Within r2SCAN+U+rVV10, RbTl₂VI₆ in R3 is found to have a magnetisation of 0.055 T.

Within r2SCAN+rVV10, Rb₃Na₂US₆ in C2/m is found to have a nearest neighbours (U–S) of 2.56 Å, a nearest neighbours (Na–S) of 2.89 Å and a nearest neighbours (Rb–S) of 3.23 Å.

TlAg3ZrSe4 in P-43m was studied in HSE06, where its computed least direct gap equals 3.09 eV, its computed band gap with spin-orbit coupling equals 2.46 eV and its computed least direct gap with spin-orbit coupling equals 3.00 eV.

C₂H₈NO₂P in P2₁/c was studied in r2SCAN+rVV10, where its electrons per atom (filled shells, C 2p) equals 3.4, its band centre from the valence band top (filled shells, C 2p) equals -4.25 eV, its electrons per atom (filled shells, H 1s) equals 0.6, its band centre from the valence band top (filled shells, H 1s) equals -5.61 eV, its electrons per atom (filled shells, P 3p) equals 1.5 and its band centre from the valence band top (filled shells, P 3p) equals -4.62 eV.